At the r2SCAN+rVV10 level, orthorhombic Bi3Te in Pmmn shows an electrons per atom (filled shells, Bi 6s) of 1.9, a band centre from the Fermi level (filled shells, Bi 6s) of -11.02 eV, an electrons per atom (filled shells, Bi 6p) of 3.0, a band centre from the Fermi level (filled shells, Bi 6p) of -2.91 eV, an electrons per atom (filled shells, Te 5s) of 1.9 and a band centre from the Fermi level (filled shells, Te 5s) of -11.63 eV. At the r2SCAN level, monoclinic Ca2ZnSn in P21/m shows a plasma frequency of 0.54 eV, a rms Fermi velocity of 2.51 ×10⁵ m/s, a resistivity times mean free path of 476 ×10⁻¹⁶ Ω m², a lowest plasma frequency of 0.30 eV, a highest plasma frequency of 0.71 eV and a resistivity times mean free path along best axis of 329 ×10⁻¹⁶ Ω m². At the r2SCAN level, tetragonal VNi14As in P4/mmm shows a nearest neighbours (Ni–Ni) of 2.46 Å, a nearest neighbours (V–Ni) of 2.48 Å and a nearest neighbours (Ni–As) of 2.49 Å. According to r2SCAN, orthorhombic CaHoCuS3 in Cmcm has a quadrupole coupling size (Cu) of 6.98 MHz and a highest NQR line (Cu) of 3.62 MHz. According to r2SCAN, monoclinic PaMoO5 in C2/c has a largest spin moment within a sphere of 0.45 μB. According to r2SCAN, HgZnS2 in R3m has an electrons per atom (filled shells, Hg 5d) of 10, a band centre from the valence band top (filled shells, Hg 5d) of -6.50 eV, an electrons per atom (filled shells, Zn 3d) of 10, a band centre from the valence band top (filled shells, Zn 3d) of -6.59 eV, an electrons per atom (filled shells, S 3p) of 5.1 and a band centre from the valence band top (filled shells, S 3p) of -2.87 eV. According to r2SCAN, orthorhombic Li5(PO4)F2 in Amm2 has an energy above hull of 46 meV/atom, a cohesive energy of 4.77 eV/atom and a density of 2.56 g/cm³. According to r2SCAN+rVV10, monoclinic C16H19NO2 in P21 has an electron density of states mass of 4.7 m_e, an effective density of conduction states at 300 K of 2.5e+20 per cm³, a distance to the next conduction band of 0.05 eV, a hole density of states mass of 16 m_e, an effective density of valence states at 300 K of 1.7e+21 per cm³ and a distance to the next valence band of 0.00 eV. At the r2SCAN+rVV10 level, tetragonal Sr3BiSe4 in I4/mmm shows an electrons per atom (filled shells, Bi 6s) of 2.0, a band centre from the Fermi level (filled shells, Bi 6s) of -11.53 eV, an electrons per atom (filled shells, Bi 6p) of 2.7, an electrons per atom (filled shells, Se 4p) of 5.2 and a band centre from the Fermi level (filled shells, Se 4p) of -3.70 eV. According to r2SCAN+rVV10, cubic PuAs in Fm-3m has an interband ε2 (3 eV) of 7.0 and an interband ε2 (5 eV) of 7.9. According to r2SCAN+rVV10, monoclinic Cs2Ce2CdS6 in C2/m has a band centre from the valence band top (filled shells, Cd 4d) of -7.16 eV, an electrons per atom (filled shells, S 3p) of 4.8 and a band centre from the valence band top (filled shells, S 3p) of -1.17 eV. At the r2SCAN+U level, monoclinic LiFe4CrO8 in C2/m shows an electron mass (along b) of 1.1 m_e, an electron mass (at 3° from c) of 3.4 m_e and an electron mass (at 3° from the normal to the bc plane) of 17 m_e.